First-principles data

## trigonal ZrSn3S7Te in P3m1
rev-vdW-DF2 results
density of states within about 0.4 eV of the Fermi level: 0.225 states/eV per atom

## As2InSe4Cl in C2/m
DFT-PBEsol results
calculated smallest direct gap: 1.067 eV

## tetragonal Sr3Sc2O6 in I4/mmm
EV93 results
calculated band gap: 3.09 eV

## orthorhombic Zn3STe2 in Imm2
DFT-PBEsol results
mean electron mass: 0.11 electron masses

## hexagonal CrP2 (chromium diphosphide) in P-6m2
vdW-DF results
elastic constant C44: 82.02 GPa
Poisson's ratio (Hill average): 0.259
longitudinal speed of sound in a polycrystal: 7.109 km/s
transverse speed of sound in a polycrystal: 4.053 km/s
elastic Debye temperature: 540.0 K

## monoclinic MoCu3RuNi3 in Cm
SevenNet-0 (machine-learned potential) results
bulk modulus: 199 GPa

## hexagonal NbAg2 in P6/mmm
hybrid DFT (HSE06) results
energy of formation: 0.30 eV per atom

## trigonal Yb2O2S (ytterbium oxysulfide) in P-3m1
DFT-PBEsol results
remark: doubtful
mean electron mass: 0.64 electron masses

## MgInSnP in P4mm
SevenNet-l3i5 (machine-learned potential) results
energy of formation: -0.09 eV per atom

## Pt3Au in Pm-3m
DFT-PBEsol results
density of states within about 0.2 eV of the Fermi level: 1.050 states/eV per atom
mean Fermi velocity: 4.033 10⁵ m/s

## Co4Ni3Cu in P2/m, +1% uniaxial strain along [010]
DFT-PBEsol results
net moment: 1.05 μB per atom

## tetragonal CuGa3 in P4_2/mnm
hybrid DFT (HSE06) results
energy of formation: 0.08 eV per atom

## trigonal Cs2YScSe4 in P-3m1, +2.4% biaxial strain in the (11-20) plane
hybrid DFT (HSE06) results
calculated smallest direct gap: 2.979 eV
energy relative to the unstrained cell: 8.406 meV/atom
mean in-plane stress, positive in tension: 1.810 GPa

## orthorhombic HfSi4C3Ge2 in Imm2
r2SCAN+rVV10 results
density: 5.389 g/cm³
mean distance to the nearest neighbour: 2.012 Å
lattice constant a: 3.141 Å
lattice constant b: 3.308 Å
lattice constant c: 28.00 Å
mean distance from the Hf site to its 2 nearest neighbours: 2.142 Å

## orthorhombic VTe (vanadium monotelluride) in Cmcm
DFT-PBEsol results
density: 7.168 g/cm³
mean distance to the nearest neighbour: 2.756 Å
lattice constant a: 4.194 Å
lattice constant b: 7.197 Å
lattice constant c: 5.481 Å
mean distance from the Te site to its 6 nearest neighbours: 2.773 Å

## Pb2Sn2MgCdS6 in C2, on the lattice of Pb2Sn2MgCdSe6
DFT-PBEsol results
remark: doubtful: a control may not isolate what it is meant to, or may not be quite as described
calculated smallest direct gap: 0.821 eV

## monoclinic Ni3S in C2/m, +3.6% shear strain between [010] and [100]
DFT (r2SCAN) results
density of states within about 0.2 eV of the Fermi level: 0.923 states/eV per atom
energy relative to the unstrained cell: 2.597 meV/atom
shear stress: 1.965 GPa

## orthorhombic Nb2CoIr in Pmn2_1, -3% biaxial strain in the (010) plane
DFT-PBEsol results
density of states within about 0.2 eV of the Fermi level: 0.726 states/eV per atom
energy relative to the unstrained cell: 9.434 meV/atom
mean in-plane stress, positive in tension: -1.740 GPa

## Sr2Pd2Al in Fdd2, +2% biaxial strain in the (001) plane, other dimensions held
DFT (r2SCAN) results
mean distance to the nearest neighbour: 2.823 Å
shortest distance from Pd to its first shell of neighbours: 2.581 Å
longest distance from Pd to its first shell of neighbours: 2.595 Å

## hexagonal Al2MoC2 in P-6m2
hybrid DFT (HSE06) results
calculated band gap: 0.00 eV

## Cu6SnGe in P4/mmm
DFT-PBEsol results
bulk modulus: 138 GPa

## monoclinic TaCr2Mo8 in C2/m
hybrid DFT (HSE06) results
density of states within about 0.4 eV of the Fermi level: 0.431 states/eV per atom

## trigonal PdRu6Sn4 in P3m1, at 6 GPa
DFT-PBEsol results
density of states within about 0.4 eV of the Fermi level: 0.976 states/eV per atom
spin polarisation near the Fermi level: -2.51 %
largest spin moment on one atom: 0.275 μB

## tetragonal K3RbCl8F4 in I4/mmm
DFT (r2SCAN) results
remark: doubtful
hole mass (harmonic mean over directions): 2.186 m_e